LiAgO2 (Pnma) / r2SCAN+rVV10 / D_calc: 5.20 g/cm3 / signed distance to the hull of all other phases (positive above): 67 meV per atom / atomisation energy per atom: 3.48 eV per atom